DFT results

Formula, Symmetry, Theory, Result, expt.
WO3, P2_1/c, r2SCAN shifted to the HSE06 gap, refractive index at 589 nm (nearly perpendicular to the ab plane) 2.29; refractive index at 589 nm (along b) 2.40; refractive index at 589 nm (at 5° from a) 2.48, "WO3 (phase not stated): refractive index = 2 (at 2000 nm, probably evaporated film)"
IrK2Cs2O4, C2/m, r2SCAN shifted to the HSE06 gap, refractive index at 589 nm (at 32° from c) 1.82; refractive index at 589 nm (at 52° from a) 2.07; refractive index at 589 nm (along b) 2.09, -
NpMg5N5, C2/m, r2SCAN shifted to the HSE06 gap, refractive index at 589 nm (at 23° from c) 2.44; refractive index at 589 nm (at 44° from a) 2.78; refractive index at 589 nm (at 18° from b) 2.81, -
InUCl6, R-3, r2SCAN+U shifted to the HSE06 gap, refractive index at 589 nm (across c) 2.21; refractive index at 589 nm (along c) 2.28, -
V2NaKO6, C2/c, r2SCAN shifted to the HSE06 gap, refractive index at 589 nm (at 8° from c) 1.83; refractive index at 589 nm (along b) 1.95; refractive index at 589 nm (nearly perpendicular to the bc plane) 1.96, -
UOBr2, Cm, r2SCAN+rVV10 shifted to the HSE06 gap, refractive index at 589 nm (perpendicular to the ab plane) 2.17; refractive index at 589 nm (along b) 2.42; refractive index at 589 nm (along a) 2.67, -
Np3Tl2LiO12, R-3m, r2SCAN shifted to the HSE06 gap, refractive index at 589 nm (across c) 2.38; refractive index at 589 nm (along c) 2.16, -
PbCd(SeO3)2, R-3, r2SCAN shifted to the HSE06 gap + spin-orbit coupling, refractive index at 589 nm (across c) 2.17; refractive index at 589 nm (along c) 2.04, -
PaRb2CsO4, C2/m, r2SCAN shifted to the HSE06 gap, refractive index at 589 nm (at 28° from a) 1.77; refractive index at 589 nm (along b) 1.86; refractive index at 589 nm (at 39° from c) 1.90, -
C20H12Cl2N2Pd, P-1, r2SCAN+rVV10 shifted to the HSE06 gap, refractive index at 589 nm (at 54° from c) 1.72; refractive index at 589 nm (at 27° from b) 2.28; refractive index at 589 nm (at 40° from c) 2.54, -
Sm2Cu(SO4)2(TeO3)2, P-1, r2SCAN shifted to the HSE06 gap, refractive index at 589 nm (at 35° from c) 1.74; refractive index at 589 nm (at 57° from b) 1.81; refractive index at 589 nm (at 11° from a) 1.83, -
CuYRaSe3, Cmcm, r2SCAN+rVV10 shifted to the HSE06 gap, refractive index at 589 nm (along a) 2.74; refractive index at 589 nm (along b) 2.64; refractive index at 589 nm (along c) 2.74, -
GaLaOS2, Pbcm, r2SCAN shifted to the HSE06 gap, refractive index at 589 nm (along a) 2.64; refractive index at 589 nm (along b) 2.50; refractive index at 589 nm (along c) 2.49, -
Bi2Ru3Zr2, R3m, r2SCAN shifted to the HSE06 gap, refractive index at 589 nm (across c) 4.29; refractive index at 589 nm (along c) 3.97, -
BaCs4P6O18, P31c, r2SCAN shifted to the HSE06 gap, refractive index at 589 nm (across c) 1.58; refractive index at 589 nm (along c) 1.55, -
Tl3La2CeTe6, C2/m, r2SCAN+rVV10 shifted to the HSE06 gap, refractive index at 589 nm (perpendicular to the ab plane) 2.93; refractive index at 589 nm (along a) 2.96; refractive index at 589 nm (along b) 2.96, -
Mo2AgK3O8, P-3m1, r2SCAN shifted to the HSE06 gap, refractive index at 589 nm (across c) 1.89; refractive index at 589 nm (along c) 1.91, -
PdAsO4, C2/c, r2SCAN shifted to the HSE06 gap, refractive index at 589 nm (at 19° from a) 2.31; refractive index at 589 nm (along b) 2.68; refractive index at 589 nm (at 25° from c) 3.80, -
Ca2PBr, R-3m, r2SCAN+rVV10 shifted to the HSE06 gap, refractive index at 589 nm (across c) 2.52; refractive index at 589 nm (along c) 2.42, -
AgLiRbBr3, P2_1/m, r2SCAN+rVV10 shifted to the HSE06 gap, refractive index at 589 nm (at 42° from a) 1.82; refractive index at 589 nm (at 22° from c) 1.84; refractive index at 589 nm (along b) 1.85, -
Mg7SCl12, R-3, r2SCAN shifted to the HSE06 gap, refractive index at 589 nm (across c) 1.77; refractive index at 589 nm (along c) 1.78, -
BiBS3O12, C2/c, r2SCAN shifted to the HSE06 gap, refractive index at 589 nm (along b) 1.69; refractive index at 589 nm (nearly perpendicular to the bc plane) 1.70; refractive index at 589 nm (at 3° from c) 1.72, -
ZnSO4, Cmcm, r2SCAN shifted to the HSE06 gap, refractive index at 589 nm (along a) 1.69; refractive index at 589 nm (along b) 1.70; refractive index at 589 nm (along c) 1.71, "ZnSO4 (zincosite): refractive index = 1.669 (at 589 nm); ZnSO4 (zinkosite, Pnma): refractive index = 1.7 (at 589 nm)"
C7H6O2, P2_1/c, r2SCAN+rVV10 shifted to the HSE06 gap, refractive index at 589 nm (along c) 1.54; refractive index at 589 nm (perpendicular to the bc plane) 1.95; refractive index at 589 nm (along b) 2.14, -
NpLi2NaS4, I-4m2, r2SCAN shifted to the HSE06 gap, refractive index at 589 nm (across c) 3.07; refractive index at 589 nm (along c) 3.30, -
CoCa2SbO6, P2_1/c, r2SCAN+U shifted to the HSE06 gap, refractive index at 589 nm (at 44° from c) 2.14; refractive index at 589 nm (along b) 2.22; refractive index at 589 nm (at 10° from a) 2.27, -
BiNaCs, P-1, r2SCAN+rVV10 shifted to the HSE06 gap, refractive index at 589 nm (at 8° from a) 2.56; refractive index at 589 nm (at 41° from c) 2.83; refractive index at 589 nm (at 47° from b) 3.45, -
TbPrLi2O2Se2, P4mm, r2SCAN shifted to the HSE06 gap, refractive index at 589 nm (across c) 2.37; refractive index at 589 nm (along c) 2.27, -
RhScPm2O6, P2_1/c, r2SCAN shifted to the HSE06 gap, refractive index at 589 nm (perpendicular to the ab plane) 2.21; refractive index at 589 nm (along a) 2.23; refractive index at 589 nm (along b) 2.26, -
CdTe, Pnma, r2SCAN+rVV10 shifted to the HSE06 gap, refractive index at 589 nm (along a) 3.18; refractive index at 589 nm (along b) 3.36; refractive index at 589 nm (along c) 3.48, "CdTe (F-43m): refractive index = 2.7 (mid-IR optics), refractive index = 2.75 (below the absorption edge)"
UCaRb2S4, P2/m, r2SCAN+rVV10 shifted to the HSE06 gap, refractive index at 589 nm (at 40° from c) 2.02; refractive index at 589 nm (at 23° from a) 2.13; refractive index at 589 nm (along b) 2.23, -
C5H5CoN2S2, P2_1/c, r2SCAN+rVV10 shifted to the HSE06 gap, refractive index at 589 nm (at 21° from a) 1.98; refractive index at 589 nm (along b) 2.00; refractive index at 589 nm (at 36° from c) 2.58, -